{"compound": "ordered PdGe0.5Si0.5", "space_group": "Pmn2_1", "method": "DFT-PBEsol", "volume per atom [Å^3/atom]": 15.2}
{"compound": "InAlAsSb", "space_group": "R3m", "system": "Sn substituting for In, 1 in 7", "method": "PET-OMat-S (machine-learned potential)", "substitution energy [eV]": 0.53}
{"compound": "Ga6Te3SeS2", "system": "two-dimensional structure", "method": "DFT-PBEsol", "remark": "doubtful: it includes the strain energy of another functional's geometry", "E_f [eV per atom]": -0.39}
{"compound": "B2 CoAl", "space_group": "Pm-3m", "method": "LAK", "remark": "doubtful", "density of states within about 0.4 eV of the Fermi energy [states/eV per atom]": 0.324}